DFT results

Ag₆La₂Sr (P6/mmm)
functional: r2SCAN
interband ε2 (0.5 eV): 60
interband ε2 (0.75 eV): 41
interband ε2 (1 eV): 36
interband ε2 (1.25 eV): 28
interband ε2 (1.5 eV): 16
interband ε2 (2 eV): 9.6

Rh₂NaGeAs (I4mm)
functional: r2SCAN
mean Bader basin volume (Na): 8.9 Å³
mean Bader basin volume (Rh): 19.6 Å³
mean Bader basin volume (Ge): 19.0 Å³
mean Bader basin volume (As): 21.2 Å³